{"compound": "HfPt5Si", "space_group": "P4/mmm", "method": "r2SCAN", "real part of the dielectric function at 633 nm": 16, "Im(ε) at 633 nm": 38}
{"compound": "La3Y2In3", "space_group": "Immm", "method": "r2SCAN", "real part of the dielectric function at 633 nm": -3.5, "Im(ε) at 633 nm": 23}
{"compound": "Y2GaSn", "space_group": "Amm2", "method": "r2SCAN", "real part of the dielectric function at 633 nm": 7.2, "Im(ε) at 633 nm": 13}
{"compound": "AgMn4S8", "space_group": "F-43m", "method": "r2SCAN", "real part of the dielectric function at 633 nm": 4.7, "Im(ε) at 633 nm": 10}
{"compound": "PtZn3", "space_group": "Pmmn", "method": "r2SCAN", "real part of the dielectric function at 633 nm": -14, "Im(ε) at 633 nm": 13}
{"compound": "L21 CeCu2In", "method": "r2SCAN", "real part of the dielectric function at 633 nm": -3.4, "Im(ε) at 633 nm": 10}
{"compound": "LaCu2SnSb", "space_group": "P4/nmm", "method": "r2SCAN", "real part of the dielectric function at 633 nm": 3.8, "Im(ε) at 633 nm": 22}
{"compound": "CaRh3GeSi", "space_group": "P-6m2", "method": "r2SCAN", "real part of the dielectric function at 633 nm": -3.9, "Im(ε) at 633 nm": 17}
{"compound": "Sm3GaC", "space_group": "Pm-3m", "method": "r2SCAN", "real part of the dielectric function at 633 nm": 7.7, "Im(ε) at 633 nm": 21}
{"compound": "NiAlSi", "space_group": "R-3m", "method": "r2SCAN", "real part of the dielectric function at 633 nm": 0.01, "Im(ε) at 633 nm": 7.6}
{"compound": "ZrPdAs", "space_group": "P-62m", "method": "r2SCAN", "real part of the dielectric function at 633 nm": 8.2, "Im(ε) at 633 nm": 18}
{"compound": "CaY2O2", "space_group": "I4/mmm", "method": "r²SCAN+rVV10", "real part of the dielectric function at 633 nm": -1.7, "Im(ε) at 633 nm": 5.1}
{"compound": "Li3La3InSi2", "space_group": "P-62m", "method": "r2SCAN", "real part of the dielectric function at 633 nm": 4.4, "Im(ε) at 633 nm": 20}
{"compound": "B1 GdAs", "method": "r²SCAN+rVV10", "real part of the dielectric function at 633 nm": 7.7, "Im(ε) at 633 nm": 11}
{"compound": "Sc2Zn3In3", "space_group": "Pmmm", "method": "r2SCAN", "real part of the dielectric function at 633 nm": -0.33, "Im(ε) at 633 nm": 31}
{"compound": "ScAg2Zn", "space_group": "I-4m2", "method": "r2SCAN", "real part of the dielectric function at 633 nm": -5.1, "Im(ε) at 633 nm": 11}
{"compound": "Mg4AuSn", "space_group": "R-3m", "method": "r2SCAN", "real part of the dielectric function at 633 nm": -3.6, "Im(ε) at 633 nm": 6.9}
{"compound": "Y6CoIn2", "space_group": "Fm-3m", "method": "r2SCAN", "real part of the dielectric function at 633 nm": -0.48, "Im(ε) at 633 nm": 20}
{"compound": "LaHfZn2", "space_group": "P4/mmm", "method": "r2SCAN", "real part of the dielectric function at 633 nm": -0.63, "Im(ε) at 633 nm": 19}
{"compound": "MnFe", "space_group": "P4/nmm", "method": "r2SCAN", "real part of the dielectric function at 633 nm": -2.7, "Im(ε) at 633 nm": 20}
{"compound": "CuSb2", "space_group": "P-3m1", "method": "r²SCAN+rVV10", "real part of the dielectric function at 633 nm": -30, "Im(ε) at 633 nm": 27}
{"compound": "NbVFe", "space_group": "Imma", "method": "r2SCAN", "real part of the dielectric function at 633 nm": 4.6, "Im(ε) at 633 nm": 37}
{"compound": "Mg5Pd", "space_group": "P4/mmm", "method": "r2SCAN", "real part of the dielectric function at 633 nm": -28, "Im(ε) at 633 nm": 13}
{"compound": "Sc3Hg4Cd", "space_group": "R-3m", "method": "r2SCAN", "real part of the dielectric function at 633 nm": -2.0, "Im(ε) at 633 nm": 19}
{"compound": "La3RuPd2", "space_group": "Cmmm", "method": "r2SCAN", "real part of the dielectric function at 633 nm": -1.0, "Im(ε) at 633 nm": 24}
{"compound": "Pt6Zn2B", "space_group": "Fm-3m", "method": "r2SCAN", "real part of the dielectric function at 633 nm": -15, "Im(ε) at 633 nm": 36}
{"compound": "La2CuGe3", "space_group": "Fmmm", "method": "r2SCAN", "real part of the dielectric function at 633 nm": -0.16, "Im(ε) at 633 nm": 19}
{"compound": "Cr3AlB4", "space_group": "Pmmm", "method": "r2SCAN", "real part of the dielectric function at 633 nm": 4.9, "Im(ε) at 633 nm": 19}
{"compound": "TiVAl6", "space_group": "P4/mmm", "method": "r2SCAN", "real part of the dielectric function at 633 nm": 18, "Im(ε) at 633 nm": 23}
{"compound": "Y2Ni2Si3", "space_group": "Cmcm", "method": "r2SCAN", "real part of the dielectric function at 633 nm": 5.0, "Im(ε) at 633 nm": 19}
{"compound": "Mg4CuZn2", "space_group": "R-3m", "method": "r2SCAN", "real part of the dielectric function at 633 nm": -18, "Im(ε) at 633 nm": 30}
{"compound": "CaCrCuAs2", "space_group": "I-4m2", "method": "r2SCAN", "real part of the dielectric function at 633 nm": 6.9, "Im(ε) at 633 nm": 9.1}